Computed values

| formula | space group | system | measured | theory | remark | result |
|---|---|---|---|---|---|---|
| Cu2Sb-type MnAlGe | #129 | - | - | PBEsol+DMFT | - | largest lasting moment of a d shell in the paramagnet 2.095 μB; largest instantaneous moment of a d shell 2.678 μB |
| monoclinic Cd2Si2Bi3Sb | #5 | - | - | PBEsol | - | mean distance from the Cd site to its 4 nearest neighbours 2.856 Å |
| rhombohedral CsLaIn2I6 | #146 | ε_biax = -0.8% in the (0001) plane | - | PET-OMAD-S+D3(BJ) (machine-learned potential) | - | volume 43.9 Å³/atom |
| Nb4CN3 | P-3m1 | - | - | r2SCAN | - | resistivity at 300 K 27.5 μΩ cm |
| AgAl7 | Fm-3m | - | - | PET-OMat-S (machine-learned potential) | - | shear modulus (Hill average) 21.43 GPa; Young's modulus (Hill average) 58.66 GPa; elastic constant C11 101.2 GPa; elastic constant C12 61.11 GPa; elastic constant C44 22.40 GPa; Poisson's ratio (Hill average) 0.369 |
| tetragonal HfTiAg | #129 | - | - | optB88-vdW | - | volume 18.7 Å³/atom |
| rhombohedral H3SBr | #160 | under uniaxial strain of +1.5% in the [1-100] direction | - | r²SCAN+D3(BJ) | doubtful: it relaxed to a cell whose proportions differ from the given one's by over 8% | lowest optical phonon at the zone centre (negative if imaginary) 108.7 cm⁻¹ |
| CsRbBr2F2 | I4mm | at 1 GPa | - | r2SCAN | - | change in volume -4.330 % |
| tetragonal Ca2La4Sn2CN | #139 | - | - | SCAN+rVV10 | - | volume 26.2 Å³/atom |
| orthorhombic In2Al3As3P2 | #44 | - | - | r2SCAN | - | hole mass (harmonic mean over directions) 0.255 m_e |
| CdZn2Te3 | Cmc21 | - | - | r2SCAN | - | volume 30.7 Å³/atom |
| rhombohedral MgPtO3 | #161 | - | - | MACE-MPA-0 (machine-learned potential) | - | shear modulus (Hill average) 72.57 GPa; Young's modulus (Hill average) 191.3 GPa; elastic constant C11 270.7 GPa; elastic constant C12 133.3 GPa; elastic constant C13 135.1 GPa; elastic constant C33 234.7 GPa |
| 1T-TaS2 | #164 | - | - | rVV10 | - | lowest optical phonon at the zone centre (negative if imaginary) 206.0 cm⁻¹ |
| Cs2AgBiCl6 double perovskite | #225 | ε_biax = -0.8% in the (001) plane | - | r²SCAN+D3(BJ)-ATM | - | mean electronic relative permittivity 3.868; long-wavelength refractive index (mean over directions) 1.967; birefringence (extraordinary less ordinary index) -0.018 |
| rhombohedral In4Ga3Sb3As4 | #160 | - | - | GAM | - | formation energy -0.11 eV/atom |
| Ta4GaSi | I422 | on the lattice of Zr4GaSi | - | PBEsol | - | resistivity from phonons at 300 K (in the basal plane) 173.0 μΩ cm; resistivity from phonons at 300 K (along c) 54.95 μΩ cm; electron-phonon coupling constant λ 0.751; electrons' mean free path at 300 K 1.897 nm |
| tetragonal La2AsSe | #123 | - | - | r2SCAN | without LO-TO splitting | highest zone-center phonon 174 cm-1 |
| ZnGa2O4 spinel | - | pressure: 3 GPa | ZnGa2O4 (spinel, Fd-3m) at ambient pressure: refractive index 1.948 (single crystal, at 600 nm, ellipsometry) | HSE06+BSE | - | refractive index at 589 nm with excitons 1.958 |
| rhombohedral KIrSe2 | #160 | - | - | r2SCAN | - | hole mass (harmonic mean over directions) 0.970 m_e |
| TlAlS2 | I-4m2 | - | - | HSE06 | - | formation energy -0.90 eV/atom |
| Au2In | Fd-3m | - | - | WC | - | lowest optical phonon at the zone centre (negative if imaginary) -60.18 cm⁻¹ |
| tetragonal Na2CdSiSe4 | #82 | - | - | PBEsol | - | volume 27.3 Å³/atom |
| tetragonal SrLa2Te2F4 | #139 | - | - | optPBE-vdW | - | elastic constant C13 47.18 GPa; elastic constant C33 87.17 GPa; elastic constant C44 37.88 GPa; Poisson's ratio (Hill average) 0.271; longitudinal speed of sound in a polycrystal 4.380 km/s; transverse speed of sound in a polycrystal 2.455 km/s |
| orthorhombic TiCu5 | #65 | same cell size and shape as TiPt5 | - | vdW-DF-C09 | - | density of states within about 0.2 eV of the Fermi level 0.896 states/eV per atom |
| cubic ScZn2 | #227 | - | - | PBEsol | - | bulk modulus 93 GPa |
| orthorhombic ordered InP0.8As0.2 | #44 | - | - | HSE06 | - | calculated band gap 1.16 eV |
| Cs2TeO4 | I4/mmm | - | - | PET-OMat-S (machine-learned potential) | - | elastic constant C44 32.22 GPa; Poisson's ratio (Hill average) 0.177; longitudinal speed of sound in a polycrystal 4.121 km/s; transverse speed of sound in a polycrystal 2.581 km/s; elastic Debye temperature 315.8 K |
| rhombohedral ordered Mg0.6Zn0.4O | #166 | pressure: 4 GPa | - | PBEsol | - | lowest optical phonon at the zone centre (negative if imaginary) 97.00 cm⁻¹; mean lattice thermal conductivity at 300 K 11.68 W/(m K); lattice thermal conductivity across the c axis at 300 K 13.62 W/(m K); lattice thermal conductivity along the c axis at 300 K 7.780 W/(m K); mean lattice thermal conductivity at 300 K with a single isotope of each element 12.04 W/(m K) |
| tetragonal ordered Sn0.8Ge0.1Si0.1 | #82 | - | - | MACE-MPA-0 (machine-learned potential) | - | shear modulus (Hill average) 13.09 GPa; Young's modulus (Hill average) 35.34 GPa; elastic constant C11 54.05 GPa; elastic constant C12 30.47 GPa; elastic constant C13 33.20 GPa; elastic constant C33 52.26 GPa |
| V2MoCr | Fm-3m | - | - | HSE06 | - | calculated band gap 0.00 eV |
| Ta2Nb2CN | P-3m1 | - | - | PBEsol | - | lowest optical phonon at the zone centre (negative if imaginary) 76.93 cm⁻¹; resistivity from phonons at 300 K (in the basal plane) 20.28 μΩ cm; resistivity from phonons at 300 K (along c) 15.95 μΩ cm; electron-phonon coupling constant λ 0.449; electrons' mean free path at 300 K 7.013 nm |
| YGaAlAs3 | C2221 | - | - | HSE06 | - | lattice constant a 6.067 Å; lattice constant c 5.954 Å; density 4.309 g/cm³; mean distance to the nearest neighbour 2.529 Å; mean distance from Al to its 4 nearest neighbours 2.505 Å |